Simulation summary

r2SCAN run on IrBa2O5 (Pnma) finished: electron density-of-states effective mass = 3.3 mₑ, conduction-band effective DOS at 300 K = 1.5e+20 per cm³, spacing of the two lowest conduction bands in the spin channel of the CBM = 0.01 eV, mh* = 4.2 mₑ, density of states effective mass of holes = 9.7 mₑ, effective density of states in the valence band at 300 K = 7.6e+20 per cm³
r2SCAN+U run on Tl4CaMn3F12 (Im-3m) finished: electron density-of-states effective mass = 1.0 mₑ, conduction-band effective DOS at 300 K = 2.5e+19 per cm³, spacing of the two lowest conduction bands in the spin channel of the CBM = 0.00 eV, mh* = 7.2 mₑ, density of states effective mass of holes = 12 mₑ, effective density of states in the valence band at 300 K = 1.1e+21 per cm³
r2SCAN run on IrK5O6 (C2/m) finished: electron density-of-states effective mass = 16 mₑ, conduction-band effective DOS at 300 K = 1.5e+21 per cm³, spacing of the two lowest conduction bands in the spin channel of the CBM = 0.35 eV, mh* = 22 mₑ, density of states effective mass of holes = 23 mₑ, effective density of states in the valence band at 300 K = 2.7e+21 per cm³
r2SCAN run on AlSc3C3 (Pnma) finished: electron density-of-states effective mass = 0.49 mₑ, conduction-band effective DOS at 300 K = 8.7e+18 per cm³, energy difference between the first and second conduction bands = 0.38 eV, mh* = 0.58 mₑ, density of states effective mass of holes = 2.1 mₑ, effective density of states in the valence band at 300 K = 7.6e+19 per cm³
r2SCAN+rVV10 run on C15H20N2O (Cc) finished: electron density-of-states effective mass = 6.5 mₑ, conduction-band effective DOS at 300 K = 4.2e+20 per cm³, energy difference between the first and second conduction bands = 0.00 eV, mh* = 37 mₑ, density of states effective mass of holes = 14 mₑ, effective density of states in the valence band at 300 K = 1.3e+21 per cm³
r2SCAN run on SiO2 (P2_13) finished: electron density-of-states effective mass = 0.55 mₑ, conduction-band effective DOS at 300 K = 1e+19 per cm³, energy difference between the first and second conduction bands = 2.66 eV, mh* = 3.5 mₑ, density of states effective mass of holes = 16 mₑ, effective density of states in the valence band at 300 K = 1.6e+21 per cm³
r2SCAN run on InLiRb2F6 (Fm-3m) finished: electron density-of-states effective mass = 0.68 mₑ, conduction-band effective DOS at 300 K = 1.4e+19 per cm³, energy difference between the first and second conduction bands = 3.67 eV, mh* = 8.5 mₑ, density of states effective mass of holes = 29 mₑ, effective density of states in the valence band at 300 K = 3.9e+21 per cm³
r2SCAN run on NaCm(SeO4)2 (P-1) finished: electron density-of-states effective mass = 0.54 mₑ, conduction-band effective DOS at 300 K = 9.9e+18 per cm³, spacing of the two lowest conduction bands in the spin channel of the CBM = 0.51 eV, mh* = 14 mₑ, density of states effective mass of holes = 15 mₑ, effective density of states in the valence band at 300 K = 1.5e+21 per cm³
r2SCAN+rVV10 run on C2H6N8O5 (P-1) finished: electron density-of-states effective mass = 8.0 mₑ, conduction-band effective DOS at 300 K = 5.6e+20 per cm³, energy difference between the first and second conduction bands = 0.05 eV, mh* = 27 mₑ, density of states effective mass of holes = 19 mₑ, effective density of states in the valence band at 300 K = 2.1e+21 per cm³
r2SCAN+rVV10 run on C20H38N2O8 (P-1) finished: electron density-of-states effective mass = 5.8 mₑ, conduction-band effective DOS at 300 K = 3.5e+20 per cm³, energy difference between the first and second conduction bands = 0.00 eV, mh* = 7.6 mₑ, density of states effective mass of holes = 7.5 mₑ, effective density of states in the valence band at 300 K = 5.2e+20 per cm³
r2SCAN+U run on Sr3ZnCoO6 (C2/c) finished: electron density-of-states effective mass = 8.9 mₑ, conduction-band effective DOS at 300 K = 6.7e+20 per cm³, spacing of the two lowest conduction bands in the spin channel of the CBM = 0.27 eV, mh* = 2.9 mₑ, density of states effective mass of holes = 5.1 mₑ, effective density of states in the valence band at 300 K = 2.9e+20 per cm³
r2SCAN+U run on NiGeSbO6 (P-31c) finished: electron density-of-states effective mass = 6.5 mₑ, conduction-band effective DOS at 300 K = 4.1e+20 per cm³, spacing of the two lowest conduction bands in the spin channel of the CBM = 0.00 eV, mh* = 1.8 mₑ, density of states effective mass of holes = 3.6 mₑ, effective density of states in the valence band at 300 K = 1.7e+20 per cm³
r2SCAN+rVV10 run on C36H34N4O4 (P-1) finished: electron density-of-states effective mass = 12 mₑ, conduction-band effective DOS at 300 K = 1e+21 per cm³, energy difference between the first and second conduction bands = 1.12 eV, mh* = 2.7 mₑ, density of states effective mass of holes = 3.1 mₑ, effective density of states in the valence band at 300 K = 1.4e+20 per cm³
r2SCAN+rVV10 run on C32H32N2O3 (C2) finished: electron density-of-states effective mass = 8.5 mₑ, conduction-band effective DOS at 300 K = 6.3e+20 per cm³, energy difference between the first and second conduction bands = 0.01 eV, mh* = 15 mₑ, density of states effective mass of holes = 7.6 mₑ, effective density of states in the valence band at 300 K = 5.2e+20 per cm³
r2SCAN+rVV10 run on UBaRbSe4 (I4mm) finished: electron density-of-states effective mass = 6.3 mₑ, conduction-band effective DOS at 300 K = 4e+20 per cm³, spacing of the two lowest conduction bands in the spin channel of the CBM = 0.00 eV, mh* = 0.75 mₑ, density of states effective mass of holes = 1.2 mₑ, effective density of states in the valence band at 300 K = 3.5e+19 per cm³
r2SCAN+rVV10 run on C14H10O2N2Cl2 (P-1) finished: electron density-of-states effective mass = 2.7 mₑ, conduction-band effective DOS at 300 K = 1.1e+20 per cm³, energy difference between the first and second conduction bands = 1.44 eV, mh* = 2.4 mₑ, density of states effective mass of holes = 5.4 mₑ, effective density of states in the valence band at 300 K = 3.1e+20 per cm³